First-principles data

DFT-r2SCAN gives SnNb₂O₆ (tin niobate) [C2/c] ((001)-plane biaxial strain: +3%) (remark: doubtful) an energy relative to the unstrained cell of 14.96 meV/atom.